At the hybrid DFT (HSE06) level, a N interstitial defect in cubic scandium(III) oxide (No. 206) (with the pure elements as reservoirs) (remark: a lower state may be missing; not checked against measurements) shows a defect formation energy at mid-gap of 4.55 eV, a favored charge state for the Fermi level at the gap center of 0.00 e, an E_f(q = +3, EF = E_VBM) of -0.64 eV, an E_f(q = +2, EF = E_VBM) of 0.25 eV, an E_f(q = +1, EF = E_VBM) of 2.33 eV and an E_f(q = 0, EF = E_VBM) of 4.55 eV.
At the rev-vdW-DF2 with HSE06 band edges level, Te-site Au in paratellurite (tellurium(IV) oxide) (with the pure elements as reservoirs) (remark: not checked against measurements) shows a defect formation energy at mid-gap of 3.24 eV and a favored charge state for the Fermi level at the gap center of -1 e.
At the rev-vdW-DF2 with HSE06 band edges level, Mg-site Pd in magnesium zinc selenide (MgZn₃Se₄) (No. 215) (an ordered alloy, with the pure elements as reservoirs) (remark: not checked against measurements) shows a defect formation energy at mid-gap of 3.60 eV and a favored charge state for the Fermi level at the gap center of 0.00 e.
According to rev-vdW-DF2 with HSE06 band edges, Nb-site Pt in rhombohedral lithium metaniobate (No. 161) (with the pure elements as reservoirs) (remark: not checked against measurements) has a defect formation energy at mid-gap of 8.68 eV and a favored charge state for the Fermi level at the gap center of -1 e.
According to rev-vdW-DF2 with HSE06 band edges, Sn-site Zr in inverse spinel dizinc stannate (No. 91) (with the pure elements as reservoirs) (remark: not checked against measurements) has a defect formation energy at mid-gap of -4.70 eV and a favored charge state for the Fermi level at the gap center of 0.00 e.
According to hybrid DFT (HSE06), Ta-site Sc in LiNbO3-type lithium metatantalate (with the pure elements as reservoirs) (remark: a hybrid suits this metal reservoir poorly; not checked against measurements) has a defect formation energy at mid-gap of 1.12 eV, a favored charge state for the Fermi level at the gap center of -2 e and an E_f(q = -2, EF = E_VBM) of 6.55 eV.
At the rev-vdW-DF2 with HSE06 band edges level, Se-site Bi in B1 lead monoselenide (with the pure elements as reservoirs) (remark: not checked against measurements) shows a defect formation energy at mid-gap of 1.94 eV and a favored charge state for the Fermi level at the gap center of -1 e.
At the r2SCAN+rVV10 with HSE06 band edges level, a Mn interstitial defect in galena (lead sulphide) (No. 225) (with the pure elements as reservoirs) (remark: a lower state may be missing; not checked against measurements) shows a defect formation energy at mid-gap of 0.07 eV and a favored charge state for the Fermi level at the gap center of 2 e.
According to hybrid DFT (HSE06), Pd on Al's site in Ga7AlAs8 (F-43m) (an ordered alloy, with the pure elements as reservoirs) (remark: a hybrid suits this metal reservoir poorly; not checked against measurements) has a defect formation energy at mid-gap of 2.24 eV, a favored charge state for the Fermi level at the gap center of -1 e, an E_f(q = +1, EF = E_VBM) of 2.19 eV, an E_f(q = 0, EF = E_VBM) of 2.37 eV and an E_f(q = -1, EF = E_VBM) of 2.98 eV.
At the hybrid DFT (HSE06) level, Te-site S in magnesium cadmium telluride (Mg₃CdTe₄) (No. 215) (an ordered alloy, with the pure elements as reservoirs) (remark: not checked against measurements) shows a defect formation energy at mid-gap of -0.68 eV, a favored charge state for the Fermi level at the gap center of 0.00 e and an E_f(q = 0, EF = E_VBM) of -0.68 eV.
According to r2SCAN+rVV10 with HSE06 band edges, Zn-site Y in magnesium zinc selenide (MgZnSe₂) (No. 115) (an ordered alloy, with the pure elements as reservoirs) (remark: not checked against measurements) has a defect formation energy at mid-gap of -2.22 eV and a favored charge state for the Fermi level at the gap center of 1 e.
At the r2SCAN+rVV10 with HSE06 band edges level, an Ag interstitial defect in α-arsenic(III) telluride (No. 12) (with the pure elements as reservoirs) (remark: a lower state may be missing; not checked against measurements) shows a defect formation energy at mid-gap of 0.47 eV and a favored charge state for the Fermi level at the gap center of 1 e.